At the DFT (PBEsol) level, Sr2As2O2Se3 (space group No. 12) shows a V/N of 21.5 Å³/atom.